At the r²SCAN+rVV10 level, the reaction Mo(PhEt)(PhEt·H)* + H2 → MoH(PhEt)(PhEt·H)* + H* (with that H on an atom that held the fragment) on amorphous SiO2 with 4.1 OH per nm², carrying the product of O-H* + Mo(PhEt)2 → O-Mo(PhEt)(PhEt·H)* (1.45 nm² supercell) (remark: a product has no bond to the surface, and might desorb; a structure isn't fully relaxed; one patch of a glass that a learned potential made; other bonds change too; the precursor's own reaction is doubtful; the slab has a lower form) shows a length of the new H-O bond in the product of 1.01 Å and a length of the new Mo-H bond in the product of 1.73 Å. According to B2GP-PLYP-D3(BJ)//ωB97X-D3(BJ), RuBr2(CO)3 → RuBr(CO)3 + Br (gas phase) (remark: not checked against measurements) has a bond dissociation energy at 0 K of 2.62 eV. According to HSE06, wurtzite Al0.75Sc0.25N with Ca on 4.17% of the cation sites and Si on 4.17% of the cation sites (stress-free, one quasi-random Al32Sc12Si2Ca2N48 cell, single domain) (remark: not checked against measurements) has a piezoelectric constant e33 of 2.18 C/m², a piezoelectric constant e31 of -0.68 C/m², a piezoelectric constant e15 of -0.30 C/m² and a piezoelectric constant e31,f of a clamped film of -1.81 C/m². According to HSE06-D3(BJ)//r²SCAN+rVV10, the etch step (*Ge)2GeCl2 + Cl2(g) → (*Ge)GeCl3 + *GeCl (Cl2 breaking the Ge-Ge back bond; once the site has reacted with 1 Cl2) on Ge(100)-(2×1), with one Cl on each dimer atom (1.28 nm² cell) (remark: r2SCAN+rVV10 missed its lab check on barriers; a lower path may exist; includes the strain of a crowded layer) has an activation barrier (from the adsorbed state) of 0.58 eV, a transition-state energy (relative to the separated reactants) of 0.34 eV, a reverse barrier of 2.44 eV and an overall barrier (largest rise from any state to a later one) of 0.58 eV. At the GGA-PBEsol level, Ba-substituted perovskite SrTiO3 (1 Ba on Sr sites per 4 formula units) ((001) film clamped to the lattice of SrVO3, space group Cmm2, pseudocubic axes a ≤ b, single domain at 0 K and fixed strain) (remark: the same calculation in r2SCAN+rVV10 missed its lab check; for one orientation of the dopants; the cell is polar, so this may be a frozen ferroelectric's response; omits the quantum motion that keeps real SrTiO3 non-polar) shows a mean static permittivity of 73.6, a static permittivity normal to the film of 38.9, a static permittivity along a of 80.2, a static permittivity along b of 102 and a static permittivity along c of 38.9. At the a collision-limit estimate on CCSD(T)//PBE0-D3(BJ) level, the gas-phase reaction Re(CO)5 → Re(CO)4 + CO (remark: not checked against measurements; the program warned about an electronic state) shows a log10 of an upper bound on the high-pressure rate constant in s⁻¹ (200 °C) of -4.6, a log10 of an upper bound on the high-pressure rate constant in s⁻¹ (300 °C) of -0.6 and a log10 of an upper bound on the high-pressure rate constant in s⁻¹ (400 °C) of 2.2. At the r²SCAN level, an O atom (bonded to 2 In and 1 Ga; 3.87 Å from the defect) at an O vacancy holding two H (charge 0; as two H on metals; the missing O was bonded to 2 In and 1 Zn; nearest metals In at 2.0 Å, In at 2.1 Å, Zn at 2.2 Å, Ga at 2.9 Å and Zn at 3.3 Å) in amorphous InGaZnO4 (cooled at 3 K/ps) (remark: not checked against measurements; a learned potential made the glass; with the core hole its sign may differ) shows an initial-state O 1s binding-energy shift (relative to its element's mean in the defect-free film) of -0.22 eV and an initial-state O 1s binding-energy shift (relative to the same atom without the defect) of -0.04 eV. According to r²SCAN+rVV10//rev-vdW-DF2, the splitting of surface-bound Mo(NH2)F2 into surface-bound Mo(NH)F2 and one hydrogen adatom on the (001) face of beta-Mo2N terminated by molybdenum and nitrogen (remark: the same calculation in rev-vdW-DF2 missed its lab check) has an activation barrier from the adsorbed reactant of 1.23 eV. According to PW6B95-D3(BJ)//ωB97X-D3(BJ), the gas-phase ligand-exchange reaction MoF6 + SiH3N(CH3)2 → Mo(N(CH3)2)F5 + SiH3F (remark: not checked against measurements) has a reaction enthalpy at 298 K of -101.1 kJ/mol. At the PBEsol ΔSCF on r²SCAN+rVV10 geometries level, a Si atom (in C4H10NSi; bonded to H and N, and to 3 Ru of the surface) of reacted SiH3(NEt2) (split into C4H10NSi (on Ru) and 3 × H (on Ru)) on bare Ru(0001) (coverage 0.99 per nm²) (remark: not checked against measurements; other products may be lower) shows a core-level Si 2p3/2 binding-energy shift (relative to Si bonded to 3 H and N in gaseous SiH3(NEt2), after adding the adsorbate-free surface's work function) of -1.92 eV. According to LC-ωPBE-D3(BJ)/SMD//B3LYP-D4, the aqueous cleavage of the Si-O bond of Si(OH)3-OSi(OH)3 (a cluster model of SiO2) by acid hydrolysis with H3O⁺ (no further explicit waters, etchant at 1 mol/L, associative path) (remark: this method missed its lab check; the change with temperature is unreliable; with so few waters the separated reactants lie too high, so the etchant seems too reactive) has a log10 of the Eyring rate per bond in s⁻¹ (80 °C, 1 mol/L of etchant) of -0.8 and a log10 of the Eyring rate per bond in s⁻¹ (160 °C, 1 mol/L of etchant) of 1.9. At the ωB97X-D3(BJ) level, the transition state of the gas-phase silylation Ni(CH2CHCH2)Cp + Si2H6 → Ni(SiH3)Cp + SiH3CH2CHCH2 (on the triplet potential energy surface) shows a Si-C distance (forming bond) of 2.23 Å and a Si-C Mayer bond order (forming bond) of 0.54.